Relaxed structures from a DFT study of interstitial Ti in Ga7AlAs8 (F-43m)

They can include metastable forms and reference structures, such as a clean host or a free molecule. Learned potentials proposed many of the starting structures, and made any amorphous part.

A periodic cell (Al4As32Ga28Ti, charge +4), relaxed in r2SCAN with forces of up to 0.19 eV/Å left:
65
Lattice="0 11.3396 0 -11.3396 0 0 0 0 11.3396" pbc="T T T"
Ga -8.507 2.824 0.005
Ga -2.844 8.5 0.006
Al -5.692 11.313 0.014
As -7.117 1.386 1.407
As -1.421 1.4 1.421
As -4.268 4.245 1.421
As -9.903 4.272 1.393
As -7.103 7.092 1.447
As -1.393 7.105 1.393
As -9.912 9.9 1.448
As -4.279 9.891 1.411
Ga -11.186 2.831 2.836
Ga -5.819 2.828 2.84
Ti -2.846 2.823 2.849
Ga -8.508 5.66 2.844
Ga -2.834 5.821 2.834
Ga -0.007 8.5 2.845
Ga -2.836 11.2 2.836
Ga -5.671 8.494 2.852
Ga -8.512 11.335 2.851
As -9.915 7.091 4.241
As -7.109 9.896 4.243
As -9.927 1.376 4.291
As -4.282 1.383 4.281
As -1.42 4.246 4.269
As -7.119 4.257 4.283
As -4.29 7.079 4.291
As -1.411 9.891 4.28
Ga -8.512 2.813 5.675
Al -5.692 5.651 5.693
Ga -8.511 8.494 5.698
Ga -2.85 8.493 5.672
Al -0.014 11.312 5.693
Ga -2.839 2.827 5.819
Ga -11.24 5.763 5.779
Ga -5.777 11.222 5.78
As -7.108 1.419 7.109
As -1.407 1.386 7.118
As -9.911 4.22 7.107
As -4.282 4.256 7.119
As -7.091 7.079 7.091
As -1.446 7.092 7.105
As -9.928 9.913 7.094
As -4.242 9.894 7.111
Ga -5.674 2.813 8.513
Ga -0.005 2.824 8.508
Ga -8.508 5.687 8.509
Ga -2.844 5.66 8.508
Ga -11.32 8.496 8.51
Ga -5.698 8.494 8.513
Ga -8.512 11.308 8.513
Ga -2.85 11.335 8.513
As -9.916 1.426 9.916
As -4.29 1.376 9.927
As -7.106 4.22 9.912
As -1.393 4.273 9.903
As -9.929 7.076 9.93
As -4.242 7.09 9.916
As -7.093 9.913 9.929
As -1.446 9.901 9.913
Ga -2.835 2.831 11.187
Ga -5.777 5.763 11.242
Ga -11.24 11.227 11.243
Al -11.337 5.67 11.337
Ga -8.509 8.495 11.322

A periodic cell (Al4As32Ga28Ti, charge +2, atomic moments summing to 1.6 μB), relaxed in r2SCAN:
65
Lattice="0 11.3396 0 -11.3396 0 0 0 0 11.3396" pbc="T T T"
Ga -11.334 0.013 0.01
Al -5.668 0.002 0.007
Ga -8.532 2.812 0.027
Al -0.025 5.645 0.017
Ga -5.658 5.677 0.01
Ga -8.481 8.529 0.008
Ga -2.86 8.477 0.029
As -7.081 1.421 1.415
As -1.427 1.408 1.404
As -4.263 4.243 1.403
As -9.928 4.254 1.426
As -7.085 7.09 1.418
As -1.416 7.082 1.426
As -9.92 9.925 1.417
As -4.25 9.928 1.416
Ga -8.515 0.031 2.816
Ga -2.836 0.002 2.829
Ga -11.333 2.797 2.803
Ga -5.668 2.834 2.829
Ga -8.484 5.652 2.828
Ga -2.875 5.679 2.801
Ga -5.641 8.495 2.818
Ga -0.018 8.526 2.828
As -4.262 1.409 4.244
As -1.522 4.151 4.168
As -7.076 4.251 4.244
As -9.942 7.067 4.248
As -1.418 9.934 4.243
As -7.037 9.974 4.189
As -9.93 1.418 4.258
As -4.252 7.081 4.26
Ga -0.135 5.529 5.49
Ga -8.49 2.838 5.64
Ga -2.829 8.52 5.642
Ga -8.403 8.607 5.583
Ga -5.658 0.011 5.677
Al -0.021 0.008 5.653
Ga -2.876 2.794 5.701
Al -5.661 5.649 5.653
As -7.088 1.427 7.082
As -1.41 1.419 7.091
As -9.937 4.275 7.064
As -4.25 4.261 7.091
Ti -9.952 7.06 7.083
As -7.064 7.086 7.088
As -1.389 7.074 7.065
As -9.925 9.946 7.089
As -4.243 9.921 7.082
Ga -8.478 0.014 8.522
Ga -2.853 0.025 8.497
Ga -5.647 2.819 8.497
Ga -0.013 2.845 8.517
Ga -2.822 5.657 8.517
Ga -5.656 8.532 8.522
Ga -8.379 5.601 8.626
Ga -0.067 8.635 8.632
As -9.926 1.418 9.916
As -4.26 1.412 9.928
As -1.423 4.246 9.932
As -4.252 7.083 9.915
As -7.077 9.932 9.927
As -7.044 4.183 9.982
As -9.927 7.084 9.958
As -1.491 9.967 9.984
Ga -2.842 2.828 11.333

A periodic cell (Al4As32Ga28Ti, atomic moments summing to 1.5 μB), relaxed in r2SCAN:
65
Lattice="0 11.3396 0 -11.3396 0 0 0 0 11.3396" pbc="T T T"
As -7.145 1.362 1.371
As -1.403 1.41 1.404
As -9.915 4.248 1.416
As -4.235 4.259 1.358
As -7.087 7.093 1.407
As -1.373 7.132 1.376
As -9.917 9.923 1.416
As -4.252 9.919 1.415
Ga -5.745 2.742 2.71
Ga -11.323 2.807 2.824
Ga -8.498 5.682 2.824
Ga -2.75 5.74 2.75
Ga -5.678 8.497 2.831
Ga -2.812 11.326 2.812
Ga -11.321 8.512 2.85
Ga -8.522 11.309 2.866
As -4.232 1.391 4.229
Ti -4.221 4.216 4.225
As -1.356 4.259 4.234
As -9.917 1.413 4.259
As -7.077 4.281 4.265
As -9.911 7.088 4.256
As -4.272 7.09 4.273
As -7.077 9.916 4.253
As -1.415 9.919 4.253
Ga -2.71 2.74 5.744
Ga -8.497 2.829 5.675
Ga -11.328 5.675 5.688
Ga -8.518 8.521 5.674
Ga -2.831 8.498 5.68
Al -11.33 11.326 5.665
Ga -5.672 11.336 5.673
Al -5.77 5.773 5.769
As -7.081 1.416 7.081
As -1.371 1.362 7.146
As -9.912 4.255 7.086
As -4.266 4.283 7.076
As -1.406 7.093 7.087
As -9.925 9.931 7.09
As -4.252 9.918 7.079
As -7.153 7.138 7.154
Ga -8.5 0.001 8.5
Ga -11.319 2.841 8.516
Ga -5.675 2.829 8.495
Ga -8.54 5.66 8.543
Ga -2.824 5.682 8.498
Ga -11.335 8.506 8.509
Ga -5.673 8.521 8.518
Ga -2.865 11.309 8.526
As -9.917 1.414 9.918
As -4.258 1.415 9.918
As -1.415 4.248 9.915
As -7.083 4.254 9.912
As -9.939 7.089 9.94
As -4.254 7.089 9.912
As -7.089 9.931 9.926
As -1.415 9.921 9.918
Ga -8.515 2.841 11.32
Ga -2.823 2.809 11.324
Al -11.336 5.65 11.336
Ga -5.687 5.676 11.328
Ga -8.508 8.506 11.336
Ga -2.849 8.511 11.324
Ga -11.334 11.33 11.334
Al -5.664 11.326 11.33

A periodic cell (Al4As32Ga28Ti, charge +1, atomic moments summing to 2.2 μB), relaxed in r2SCAN:
65
Lattice="0 11.3396 0 -11.3396 0 0 0 0 11.3396" pbc="T T T"
Ga -11.334 0.013 0.015
Ga -8.528 2.813 0.018
Ga -5.657 5.676 0.016
Al -0.015 5.655 0.003
Ga -2.857 8.482 0.018
Al -5.674 11.336 0.006
As -7.086 1.416 1.417
As -1.422 1.419 1.415
As -4.251 4.248 1.415
As -9.927 4.251 1.418
As -7.089 7.088 1.414
As -1.419 7.082 1.418
As -9.922 9.921 1.414
As -4.254 9.924 1.417
Ga -8.521 0.019 2.819
Ga -2.836 0.001 2.829
Ga -11.331 2.817 2.823
Ga -5.669 2.834 2.829
Ga -8.492 5.652 2.825
Ga -2.853 5.679 2.823
Ga -5.651 8.489 2.819
Ga -0.019 8.518 2.825
As -4.255 1.414 4.247
As -7.082 4.246 4.244
As -1.471 4.199 4.209
As -9.923 7.087 4.219
As -1.424 9.927 4.245
As -7.035 9.975 4.197
As -9.931 1.41 4.259
As -4.26 7.079 4.259
Ga -8.493 2.828 5.647
Ga -0.087 5.583 5.567
Ga -2.842 8.517 5.648
Ga -8.413 8.597 5.563
Ga -5.655 0.015 5.683
Ga -2.855 2.815 5.687
Al -5.672 5.649 5.661
Al -0.021 11.338 5.662
As -7.089 1.419 7.086
As -1.419 1.414 7.088
As -9.917 4.231 7.08
As -4.256 4.251 7.088
Ti -9.909 7.101 7.082
As -7.059 7.089 7.08
As -1.439 7.093 7.08
As -4.251 9.921 7.086
As -9.921 9.95 7.08
Ga -8.492 0.003 8.516
Ga -2.853 0.017 8.499
Ga -5.653 2.817 8.498
Ga -0.013 2.832 8.513
Ga -2.837 5.657 8.513
Ga -5.667 8.518 8.516
Ga -8.4 5.577 8.59
Ga -0.093 8.61 8.59
As -9.927 1.413 9.92
As -4.26 1.41 9.931
As -1.421 4.249 9.923
As -9.927 7.083 9.942
As -4.257 7.083 9.92
As -7.083 9.927 9.926
As -7.045 4.196 9.977
As -1.474 9.965 9.977
Ga -2.837 2.833 11.333
Ga -8.495 8.514 11.335

A periodic cell (Al4As32Ga28Ti, charge +3, atomic moments summing to 0.8 μB), relaxed in r2SCAN:
65
Lattice="0 11.3396 0 -11.3396 0 0 0 0 11.3396" pbc="T T T"
Ga -8.507 2.825 0.006
Ga -2.841 8.498 0.005
Al -5.691 11.314 0.012
As -7.119 1.384 1.411
As -1.414 1.351 1.414
As -9.913 4.264 1.403
As -4.315 4.252 1.413
As -7.102 7.087 1.438
As -1.403 7.093 1.403
As -9.919 9.904 1.438
As -4.281 9.886 1.411
Ga -11.212 2.827 2.84
Ga -5.818 2.832 2.835
Ti -2.832 2.835 2.834
Ga -8.508 5.661 2.842
Ga -2.84 5.793 2.841
Ga -5.681 8.493 2.85
Ga -0.006 8.498 2.842
Ga -2.834 11.188 2.835
Ga -8.512 11.324 2.85
As -9.912 7.093 4.239
As -9.922 1.378 4.288
As -4.28 1.386 4.28
As -7.12 4.255 4.283
As -1.412 4.253 4.316
As -4.287 7.083 4.288
As -7.103 9.902 4.254
As -1.411 9.886 4.282
Ga -8.512 2.816 5.682
Al -5.692 5.654 5.693
Ga -8.507 8.498 5.69
Ga -2.849 8.493 5.682
Ga -5.739 11.267 5.739
Al -0.012 11.314 5.693
Ga -2.834 2.833 5.818
Ga -11.247 5.759 5.757
As -7.103 1.412 7.104
As -1.411 1.385 7.12
As -9.919 4.229 7.103
As -4.281 4.256 7.121
As -7.093 7.079 7.094
As -1.436 7.087 7.103
As -9.926 9.912 7.094
As -4.254 9.902 7.104
Ga -5.681 2.816 8.513
Ga -0.005 2.825 8.508
Ga -8.509 5.68 8.509
Ga -2.841 5.661 8.508
Ga -11.326 8.498 8.51
Ga -5.69 8.499 8.508
Ga -8.508 11.316 8.508
Ga -2.849 11.324 8.513
As -9.912 1.427 9.913
As -4.286 1.379 9.922
As -7.101 4.23 9.92
As -1.403 4.263 9.913
As -9.928 7.077 9.929
As -4.239 7.093 9.913
As -7.093 9.912 9.927
As -1.436 9.905 9.921
Ga -2.84 2.827 11.213
Ga -5.757 5.759 11.248
Ga -11.247 11.251 11.249
Al -11.338 5.668 11.338
Ga -8.509 8.497 11.326

A periodic cell (Al4As32Ga28Ti, charge +4), relaxed in r2SCAN:
65
Lattice="0 11.3396 0 -11.3396 0 0 0 0 11.3396" pbc="T T T"
Al -11.337 5.663 0.003
Al -5.67 11.336 0.002
As -7.11 1.394 1.398
As -1.403 1.407 1.434
As -9.939 4.225 1.4
As -4.242 4.239 1.404
As -7.094 7.091 1.405
As -1.391 7.115 1.39
As -9.926 9.931 1.432
As -4.218 9.941 1.39
Ga -8.509 0.004 2.839
Ga -2.827 0.001 2.834
Ga -5.659 2.68 2.828
Ga -11.331 2.825 2.84
Ga -8.653 5.677 2.829
Ti -5.667 5.664 2.816
Ga -2.666 5.672 2.832
Ga -11.332 8.508 2.833
Ga -5.662 8.666 2.831
As -9.934 1.401 4.245
As -1.402 9.932 4.229
As -4.228 1.391 4.28
As -7.092 4.242 4.259
As -1.396 4.222 4.278
As -9.943 7.107 4.28
As -4.258 7.074 4.262
As -7.112 9.938 4.276
Ga -2.827 2.824 5.685
Ga -11.335 5.662 5.675
Ga -8.509 8.508 5.684
Ga -5.672 11.337 5.674
Al 0 11.333 5.686
Ga -8.595 2.735 5.763
Al -5.671 5.663 5.819
Ga -2.724 8.606 5.763
As -7.069 1.404 7.098
As -1.412 1.416 7.085
As -4.23 4.226 7.109
As -9.928 4.262 7.096
As -7.108 7.104 7.109
As -1.403 7.066 7.096
As -9.919 9.921 7.086
As -4.266 9.93 7.094
Ga -8.518 -0.001 8.501
Ga -2.812 0.005 8.5
Ga -11.335 2.816 8.501
Ga -5.663 2.825 8.502
Ga -8.509 5.67 8.501
Ga -2.828 5.664 8.499
Ga -11.33 8.521 8.502
Ga -5.67 8.507 8.497
As -9.918 1.416 9.921
As -4.271 1.399 9.915
As -7.111 4.223 9.897
As -1.395 4.273 9.903
As -9.936 7.062 9.914
As -4.219 7.116 9.895
As -7.061 9.939 9.902
As -1.409 9.926 9.915
Ga -2.718 2.732 11.216
Ga -5.665 5.671 11.162
Ga -8.603 8.616 11.213
Ga -11.334 0.002 11.318
Ga -8.51 2.825 11.335
Ga -2.816 8.517 11.326

A periodic cell (Al4As32Ga28Ti, charge +3, atomic moments summing to 0.8 μB), relaxed in r2SCAN:
65
Lattice="0 11.3396 0 -11.3396 0 0 0 0 11.3396" pbc="T T T"
As -7.084 1.399 1.409
As -1.442 1.381 1.386
As -9.915 4.181 1.393
As -4.275 4.215 1.389
As -7.07 7.102 1.378
As -1.471 7.076 1.387
As -9.893 9.921 1.377
As -4.254 9.91 1.412
Ga -11.331 2.678 2.817
Ga -5.671 2.809 2.823
Ti -11.332 5.661 2.827
Ga -8.374 5.66 2.809
Ga -2.976 5.668 2.815
Ga -5.661 8.493 2.824
Ga -11.338 8.617 2.806
Ga -8.503 11.335 2.822
Ga -2.845 11.326 2.823
As -4.264 1.391 4.232
As -7.07 9.927 4.216
As -9.913 1.375 4.268
As -7.074 4.216 4.253
As -1.439 4.218 4.268
As -9.908 7.085 4.294
As -4.282 7.081 4.268
As -1.439 9.919 4.252
Ga -8.502 2.814 5.659
Ga -2.901 2.754 5.722
Al -5.674 5.64 5.667
Ga -2.844 8.492 5.658
Ga -8.397 8.594 5.744
Ga -5.667 11.329 5.669
Al -0.011 11.317 5.665
Ga -11.332 5.669 5.803
As -7.085 1.407 7.072
As -1.411 1.393 7.08
As -9.905 4.216 7.097
As -4.261 4.24 7.084
As -7.073 7.059 7.081
As -1.443 7.094 7.101
As -9.932 9.919 7.082
As -4.247 9.912 7.071
Ga -5.661 2.806 8.491
Ga -0.008 2.813 8.488
Ga -2.842 5.646 8.49
Ga -8.502 5.664 8.488
Ga -11.332 8.494 8.489
Ga -5.665 8.51 8.484
Ga -8.487 11.331 8.487
Ga -2.847 11.337 8.489
As -9.938 1.394 9.897
As -4.253 1.402 9.915
As -1.43 4.223 9.892
As -7.066 4.265 9.886
As -9.903 7.09 9.895
As -4.263 7.058 9.895
As -7.075 9.919 9.899
As -1.393 9.929 9.886
Ga -8.408 2.75 11.217
Al -11.33 5.659 11.205
Ga -2.909 8.586 11.215
Ga -2.839 2.82 11.315
Ga -5.666 5.657 11.326
Ga -8.489 8.505 11.296
Ga -11.338 11.328 11.326
Al -5.666 11.326 11.317

A periodic cell (Al4As32Ga28Ti, charge +1, atomic moments summing to 2.1 μB), relaxed in r2SCAN:
65
Lattice="0 11.3396 0 -11.3396 0 0 0 0 11.3396" pbc="T T T"
Ga -2.832 2.86 0.008
Al -0.032 5.653 0.029
As -7.084 1.434 1.41
As -1.43 1.428 1.421
As -9.931 4.256 1.427
As -4.261 4.26 1.424
As -7.092 7.069 1.422
As -1.429 7.095 1.426
As -9.963 9.937 1.428
Ti -7.119 9.9 1.449
As -4.254 9.943 1.407
Ga -2.843 0.017 2.849
Ga -0.026 2.857 2.835
Ga -2.83 5.664 2.834
Ga -8.609 0.123 2.933
Ga -5.665 2.842 2.852
Ga -8.522 5.669 2.852
Ga -5.572 8.427 2.946
Ga -0.017 8.499 2.857
As -4.255 1.428 4.265
As -9.994 1.469 4.322
As -7.096 4.253 4.257
As -1.427 4.262 4.263
As -4.22 7.037 4.32
As -9.935 7.088 4.261
As -7.1 9.939 4.289
As -1.434 9.927 4.258
Ga -5.665 0.024 5.684
Ga -2.84 2.846 5.677
Ga -8.506 2.857 5.692
Al -5.703 5.654 5.698
Ga -0.009 5.677 5.677
Ga -8.527 8.498 5.681
Ga -2.831 8.521 5.695
Al -0.033 11.322 5.699
As -7.094 1.428 7.098
As -1.422 1.43 7.089
As -9.935 4.261 7.095
As -4.257 4.264 7.089
As -7.097 7.097 7.097
As -1.425 7.092 7.095
As -9.93 9.926 7.098
As -4.263 9.932 7.097
Ga -8.521 0.014 8.51
Ga -2.828 0.006 8.493
Ga -0.01 2.845 8.508
Ga -5.679 2.861 8.498
Ga -8.506 5.665 8.497
Ga -2.84 5.675 8.507
Ga -5.667 8.5 8.512
Ga -0.026 8.523 8.5
As -9.936 1.427 9.922
As -4.215 1.471 9.882
As -7.096 4.259 9.928
As -1.424 4.262 9.924
As -9.993 7.037 9.887
As -4.256 7.086 9.925
As -7.082 9.94 9.924
As -1.43 9.934 9.93
Ga -8.618 8.419 11.249
Ga -0.015 0.024 11.331
Al -5.596 0.09 11.259
Ga -8.527 2.844 11.333
Ga -5.665 5.67 11.332
Ga -2.842 8.499 11.335

A periodic cell (Al4As32Ga28Ti, charge +4), relaxed in r2SCAN:
65
Lattice="0 11.3396 0 -11.3396 0 0 0 0 11.3396" pbc="T T T"
Al -0.007 5.668 0.011
Ga -2.844 8.498 0.002
Al -5.675 11.336 0.013
As -7.069 1.449 1.397
As -1.431 1.425 1.411
As -9.895 4.272 1.396
As -4.266 4.267 1.441
As -7.078 7.078 1.44
As -1.445 7.068 1.406
As -9.918 9.912 1.412
As -4.275 9.897 1.406
Ga -8.343 0.007 2.839
Ga -2.989 0.01 2.833
Ga -5.669 2.84 2.84
Ga -0.002 3.001 2.836
Ga -8.503 5.672 2.839
Ga -2.844 5.677 2.846
Ga -11.335 8.354 2.836
Ga -5.667 8.498 2.845
Ti -0.002 11.338 2.824
As -7.081 4.262 4.237
As -9.935 1.409 4.269
As -4.279 1.438 4.286
As -1.448 4.272 4.285
As -9.902 7.064 4.286
As -4.269 7.074 4.253
As -7.072 9.896 4.283
As -1.43 9.916 4.266
Ga -2.846 2.839 5.689
Al -5.676 5.663 5.692
Ga -0.007 5.673 5.68
Ga -8.502 8.498 5.69
Ga -5.673 11.335 5.681
Ga -8.406 2.938 5.771
Ga -2.934 8.409 5.775
Al -0.009 11.334 5.827
As -7.081 1.399 7.104
As -1.444 1.437 7.115
As -9.944 4.265 7.102
As -4.253 4.253 7.09
As -7.088 7.087 7.088
As -1.407 7.077 7.107
As -9.906 9.899 7.115
As -4.267 9.937 7.106
Ga -2.844 0.004 8.508
Ga -0.006 2.839 8.505
Ga -5.666 2.856 8.505
Ga -8.488 5.678 8.505
Ga -2.855 5.67 8.508
Ga -11.338 8.499 8.509
Ga -5.673 8.487 8.507
Ga -8.503 11.335 8.508
As -9.895 1.449 9.903
As -4.276 1.393 9.919
As -7.086 4.258 9.92
As -1.398 4.27 9.911
As -9.95 7.068 9.92
As -4.253 7.09 9.929
As -7.07 9.944 9.912
As -1.447 9.896 9.904
Ga -0.002 0.005 11.172
Ga -2.951 2.953 11.217
Ga -8.394 8.398 11.22
Ga -8.492 2.85 11.331
Ga -5.67 5.674 11.323

A periodic cell (Al4As32Ga28Ti, charge +3, atomic moments summing to 0.8 μB), relaxed in r2SCAN:
65
Lattice="0 11.3396 0 -11.3396 0 0 0 0 11.3396" pbc="T T T"
Ga -8.654 2.833 0.025
Ga -2.719 2.829 0.021
Ti -5.667 2.854 0.026
Al -0.01 5.653 0.039
Ga -5.67 5.799 0.025
Ga -8.522 8.493 0.031
Ga -2.837 8.504 0.04
Al -5.678 11.186 0.039
Ga -0.006 11.322 0.045
As -1.404 7.097 1.431
As -9.939 9.898 1.445
As -7.111 1.397 1.469
As -1.412 1.392 1.473
As -9.952 4.257 1.479
As -4.246 4.26 1.51
As -7.111 7.096 1.473
As -4.244 9.887 1.482
Ga -11.338 2.816 2.884
Ga -8.516 5.664 2.876
Ga -5.674 8.494 2.888
Ga -0.003 8.499 2.885
Ga -8.57 11.264 2.925
Ga -2.836 11.321 2.877
Ga -5.668 2.834 3.014
Ga -2.736 5.769 2.955
As -9.937 1.402 4.3
As -4.242 1.383 4.312
As -1.412 4.229 4.295
As -7.117 4.26 4.311
As -9.925 7.079 4.287
As -4.277 7.075 4.304
As -7.084 9.907 4.298
As -1.422 9.915 4.285
Ga -8.518 2.818 5.698
Ga -2.835 2.825 5.702
Al -5.68 5.652 5.712
Ga -0.001 5.676 5.699
Ga -8.52 8.503 5.7
Ga -2.828 8.498 5.691
Ga -5.678 11.323 5.71
Al -0.005 11.313 5.705
As -7.112 1.39 7.109
As -1.403 1.43 7.104
As -9.935 4.229 7.109
As -4.235 4.258 7.109
As -7.07 7.101 7.102
As -1.416 7.087 7.11
As -9.924 9.915 7.121
As -4.268 9.902 7.113
Ga -5.665 2.824 8.42
Ga -8.593 5.769 8.432
Ga -2.743 11.256 8.439
Ga -0.003 2.827 8.538
Ga -2.825 5.674 8.517
Ga -11.337 8.498 8.522
Ga -5.677 8.501 8.541
Ga -8.514 11.321 8.536
As -9.954 1.38 9.941
As -7.154 4.259 9.944
As -1.412 4.265 9.93
As -4.228 7.097 9.931
As -7.119 9.888 9.942
As -4.261 1.335 9.96
As -9.943 7.077 9.973
As -1.413 9.906 9.967

A periodic cell (Al4As32Ga28Ti, charge +2, atomic moments summing to 1.5 μB), relaxed in r2SCAN:
65
Lattice="0 11.3396 0 -11.3396 0 0 0 0 11.3396" pbc="T T T"
Al -5.673 0.041 0.043
Ga -2.886 2.834 0.037
Ga -8.498 2.87 0.001
Ga -5.677 5.674 0.003
Ga -2.849 8.555 0.002
As -1.429 1.448 1.441
As -7.107 1.452 1.44
As -9.922 4.301 1.447
As -4.271 4.282 1.448
As -1.437 7.105 1.436
As -4.263 9.947 1.44
Ti -9.896 7.131 1.488
As -7.09 7.092 1.467
As -9.94 9.985 1.455
Ga -2.859 0.041 2.847
Ga -5.653 2.828 2.848
Ga -8.498 0.058 2.89
Ga -0.024 2.869 2.868
Ga -2.853 5.674 2.883
Ga -5.666 8.552 2.88
Ga -0.144 8.669 2.936
Ga -8.351 5.54 2.98
As -9.918 7.1 4.249
As -9.952 1.446 4.282
As -4.258 1.431 4.283
As -1.439 4.265 4.284
As -4.275 7.099 4.282
As -7.092 9.962 4.276
As -7.023 4.177 4.375
As -1.503 9.993 4.355
Ga -5.674 0.022 5.696
Al -0.008 0.036 5.718
Ga -8.551 2.826 5.734
Ga -2.847 2.847 5.7
Al -5.662 5.697 5.732
Ga -0.028 5.679 5.683
Ga -2.885 8.502 5.726
Ga -8.498 8.553 5.686
As -7.092 1.434 7.111
As -1.429 1.441 7.111
As -9.944 4.285 7.115
As -4.258 4.264 7.114
As -7.113 7.113 7.107
As -1.426 7.106 7.112
As -9.93 9.942 7.108
As -4.268 9.951 7.121
Ga -8.525 0.042 8.51
Ga -2.85 0.038 8.522
Ga -5.672 2.849 8.521
Ga -0.01 2.841 8.514
Ga -8.502 5.677 8.525
Ga -2.855 5.684 8.514
Ga -5.665 8.508 8.508
Ga -0.028 8.548 8.519
As -9.933 1.445 9.95
As -4.277 1.43 9.947
As -1.489 4.204 9.909
As -7.089 4.272 9.931
As -4.258 7.108 9.948
As -7.04 9.998 9.891
As -1.436 9.956 9.931
As -9.958 7.091 9.951
Ga -0.041 0.038 11.338
Al -0.126 5.609 11.268
Ga -8.439 8.644 11.256

A periodic cell (Al4As32Ga28Ti, charge +1, atomic moments summing to 2.2 μB), relaxed in r2SCAN:
65
Lattice="0 11.3396 0 -11.3396 0 0 0 0 11.3396" pbc="T T T"
As -7.043 1.455 1.343
As -1.424 1.404 1.386
As -9.929 4.226 1.392
As -4.255 4.231 1.391
As -1.481 7.016 1.352
As -7.085 7.06 1.381
As -9.918 9.899 1.355
As -4.252 9.902 1.395
Ga -8.414 0.072 2.713
Ga -0.083 8.385 2.703
Ga -5.656 2.833 2.826
Ga -0.01 2.808 2.805
Ga -8.491 5.637 2.784
Ga -2.858 5.626 2.833
Ga -5.66 8.461 2.793
Ga -2.835 11.335 2.799
As -4.253 1.398 4.229
As -7.096 4.23 4.228
As -1.417 4.226 4.232
As -9.913 7.03 4.22
As -4.26 7.061 4.236
Ti -9.895 9.877 4.202
As -7.05 9.902 4.221
As -1.419 9.921 4.238
As -9.944 1.392 4.251
Ga -2.858 2.835 5.646
Al -5.668 5.632 5.642
Al -0.105 0.071 5.745
Ga -8.498 2.809 5.658
Ga -0.014 5.646 5.659
Ga -8.396 8.385 5.731
Ga -2.839 8.479 5.652
Ga -5.664 11.333 5.662
As -7.079 1.405 7.07
As -1.484 1.45 7.124
As -9.929 4.223 7.061
As -4.259 4.242 7.069
As -7.047 7.013 7.126
As -1.425 7.066 7.063
As -9.935 9.922 7.058
As -4.256 9.901 7.065
Ga -5.665 2.821 8.486
Ga -0.005 2.832 8.5
Ga -8.535 5.626 8.501
Ga -2.837 5.653 8.482
Ga -5.659 8.499 8.5
Ga -0.01 8.479 8.472
Ga -8.497 11.335 8.473
Ga -2.864 11.314 8.504
As -9.927 1.396 9.893
As -4.268 1.396 9.911
As -7.087 4.236 9.897
As -1.426 4.239 9.902
As -9.941 7.06 9.898
As -4.256 7.066 9.898
As -7.096 9.906 9.896
As -1.416 9.906 9.895
Ga -8.523 2.834 11.292
Ga -2.84 2.818 11.309
Ga -5.668 5.648 11.313
Al -0.003 5.632 11.31
Ga -8.498 8.46 11.295
Ga -2.852 8.499 11.294
Al -5.666 11.303 11.309
Ga -0.015 11.335 11.311
